Computed values

Q: What does r²SCAN molecular dynamics give for one impact of a neutral 50 eV Ar atom on (100)-oriented Si slab with a 2×1 reconstruction and every dimer atom singly terminated by H (75° off-normal incidence, trajectory 1.98 Å from H sitting 1.4 Å above the top and 1.01 Å from H sitting 1.4 Å above the top, 0 K substrate, depths referenced to the uppermost host atom, positive downward, negative above it) (remark: one trajectory, not a mean)?
A: The depth of the projectile (at 0.8 fs) is -3.87 Å, the depth of the projectile (at 5 fs) is -3.70 Å, the depth of the projectile (at 9.2 fs) is -3.53 Å, the depth of the projectile (at 13.4 fs) is -3.37 Å, the depth of the projectile (at 17.6 fs) is -3.21 Å and the depth of the projectile (at 21.8 fs) is -3.05 Å.